DFT results

Task: estimate the DD-PBE0 on HSE06 geometries result for germanium replacing nitrogen in wurtzite gallium mononitride (charge +2, spin 3/2, about C3v symmetry, nucleus: Ga with 4 N at 1.95 to 1.96 Å, 3.31 Å from the atom with the most spin) (remark: the isotropic part lacks core polarization).
Answer: Fermi contact term for ⁶⁹Ga -6.68 MHz and Ga-69 dipolar hyperfine constant A_dip (A∥ = A_iso + 2A_dip) 0.01 MHz

Q: What does DFT-HSE06 give for Al on Ga's site next to interstitial O in β-Ga2O3 [C2/m] (charge +1, spin 1/2, on the Ga site with 6 O at a mean 2.00 Å, about C1 symmetry, nucleus: Ga with 4 O at 1.79 to 2.06 Å, 2.41 Å from the atom with the most spin) (remark: the isotropic part lacks core polarization)?
A: The Fermi contact term for ⁶⁹Ga is -7.07 MHz and the Ga-69 dipolar hyperfine constant A_dip (A∥ = A_iso + 2A_dip) is 1.13 MHz.